According to r2SCAN ΔSCF on r2SCAN+rVV10 geometries, an O atom (in ClMoO2; bonded to Mo; one of 2 alike) of the adsorbed product of the step Si-H* + MoO2Cl2 → Si-MoO2Cl* + HCl on Si(110) with a full monolayer of H, one bound to each top Si atom (coverage 0.80 × 10¹⁴ cm⁻²) (remark: its lab check passed, but had no case like this; the product may have lower forms; less sure, as electrons probably drifted into a level that the hole pulls down) has a core-level O 1s binding energy (from the vacuum level of the adsorbate-free surface, calibrated to one measured line) of 535.35 eV.